| formula | system | functional | r$_{max}$(C–N), adsorbate-internal bonds [Å] |
|---|---|---|---|
| Al(dmap)(CH3)2 adsorbed on Al/Cu-terminated θ-CuAl2(101) | dmap: 1-dimethylamino-2-propoxide | rev-vdW-DF2 | 1.49 |